First-principles data

NiIrZn2 (P4/mmm) by DFT (r2SCAN) => magnitude of e²qQ/h at the Ir site 29.6 MHz, highest Ir NQR frequency 14.8 MHz